Q: What does r²SCAN give for Pt₅Cu₄Al (#123)?
A: The reflectance (λ = 450 nm) is 54 %, the reflectance (λ = 550 nm) is 62 %, the reflectance (λ = 633 nm) is 65 % and the reflectance (λ = 650 nm) is 65 %.

Q: What does r2SCAN+rVV10 give for WMoTe4 (P-6m2)?
A: The density of states effective mass for electrons is 1.9 m_e, the NC (300 K) is 6.4e+19 cm⁻³, the energy difference between the first and second conduction bands is 0.15 eV, the mh* is 1.0 m_e, the effective hole mass for density of states calculations is 1.8 m_e and the effective density of states in the valence band at 300 K is 6.3e+19 cm⁻³.

Task: estimate the r²SCAN result for Cr₃Ni₃Rh₂ (#71).
Answer: ΔEf -0.01 eV/atom

Q: What does r2SCAN+rVV10 give for Tl₅I₃Br₂ (#12)?
A: The calculated VBM–CBM gap is 2.23 eV.

Task: estimate the r²SCAN result for Ti₃Ir₂Sn₃ (#189).
Answer: Ti 3d PDOS at EF (states/eV/Ti atom) 0.93, Ir 5d PDOS at EF (states/eV/Ir atom) 0.35, Sn 5s PDOS at EF (states/eV/Sn atom) 0.047 and Sn 5p PDOS at EF (states/eV/Sn atom) 0.24

Q: What does r²SCAN give for LiInP₂O₇ (#4)?
A: The valence-band separation Ev1 − Ev2 is 0.00 eV.

Q: What does r²SCAN give for Ag₂Zr₃OF₁₂ (#166)?
A: The ratio of bulk to shear moduli (K/G) is 2.21, the longitudinal wave speed cL is 4.97 km s⁻¹, the transverse sound velocity is 2.64 km s⁻¹, the Debye velocity is 2.95 km s⁻¹, the θ_Debye is 377 K and the minimum lattice contribution to the thermal conductivity is 1.0 W m-1 K-1.

Q: What does r²SCAN give for Fe₁₁Ge₅ (#123)?
A: The mean Bader atomic volume of iron is 11.5 Å3 and the mean Bader atomic volume of germanium is 15.0 Å3.

Q: What does r²SCAN give for V5Si3N (P63/mcm)?
A: The volume-normalized absorption cross section of a small nanosphere in water (400–700 nm) is 15 μm²/μm³ and the volume-normalized absorption cross section of a small nanosphere in water (700–1350 nm) is 5.4 μm²/μm³.

Q: What does r²SCAN give for Zr2FeIr (Fm-3m)?
A: The ΔEf is -0.55 eV/atom.

Q: What does r2SCAN+rVV10 give for VTe₃ (#63)?
A: The ħω_p is 2.48 eV, the √⟨v_F²⟩ is 3.98 ×10⁵ m/s, the interconnect figure of merit ρλ is 34.4 ×10⁻¹⁶ Ω m², the minimum plasma frequency is 1.24 eV, the maximum plasma frequency is 3.90 eV and the ρλ along the most favorable axis is 15.0 ×10⁻¹⁶ Ω m².

Q: What does r²SCAN give for Sr2Pt4GaSn3 (P-4m2)?
A: The Sr 4d PDOS at EF (states/eV/Sr atom) is 0.49, the Pt 5d PDOS at EF (states/eV/Pt atom) is 0.32, the Ga 4s PDOS at EF (states/eV/Ga atom) is 0.045, the Ga 4p PDOS at EF (states/eV/Ga atom) is 0.56, the Sn 5s PDOS at EF (states/eV/Sn atom) is 0.054 and the Sn 5p PDOS at EF (states/eV/Sn atom) is 0.51.

Q: What does r²SCAN give for SrPt2Zn (R-3m)?
A: The incompressibility is 119 GPa.

Q: What does r2SCAN+U give for Cu5FeO8 (F-43m)?
A: The ratio of bulk to shear moduli (K/G) is 3.00, the longitudinal wave speed cL is 6.81 km s⁻¹, the transverse sound velocity is 3.27 km s⁻¹, the Debye velocity is 3.68 km s⁻¹, the θ_Debye is 508 K and the minimum lattice contribution to the thermal conductivity is 1.6 W m-1 K-1.

Task: estimate the r2SCAN+rVV10 result for MnSnTe₂ (#166).
Answer: shear modulus G 26.7 GPa, Young's modulus E 68.0 GPa, lateral contraction ratio ν 0.28, theoretical density 6.34 g/cm³, modulus of hydrostatic compression 50.3 GPa and universal anisotropic index 0.86

Task: estimate the r²SCAN result for Ca₂AgAu₃Ga₄ (#115).
Answer: L* value 88, CIELAB red-green coordinate a* -4, CIELAB b* 6 and C*ab 7